optB86b-vdW predicts that orthorhombic Cu₃Te₄Cl₄ (space group Cmce) (remark: the magnetic order is undecided) has a highest magnetic moment on any atom of 0.44 Bohr magnetons, a magnetic polarization J of 0.04 T and a ferromagnetic stabilization energy relative to the lowest competing magnetic order of -2 meV per magnetic atom.

r²SCAN predicts that hexagonal Co₁₅Ni₂Pd (space group P-62m) has a highest magnetic moment on any atom of 1.95 Bohr magnetons, a magnetic polarization J of 1.70 T, a modulus of the electron spin polarization P(E_F) of 69 % and a ferromagnetic stabilization energy relative to the lowest competing magnetic order of 98 meV per magnetic atom.

r²SCAN predicts that Ti5NiN (space group P4/mmm) has a highest magnetic moment on any atom of 0.79 Bohr magnetons, a magnetic polarization J of 0.21 T, a modulus of the electron spin polarization P(E_F) of 16 % and a ferromagnetic stabilization energy relative to the lowest competing magnetic order of 27 meV per magnetic atom.

r²SCAN gives tetragonal Ni₁₁Sb (space group P4/nmm) (remark: the magnetic order is undecided) a highest magnetic moment on any atom of 0.85 Bohr magnetons, a magnetic polarization J of 0.59 T, a modulus of the electron spin polarization P(E_F) of 64 % and a ferromagnetic stabilization energy relative to the lowest competing magnetic order of 0.0 meV per magnetic atom.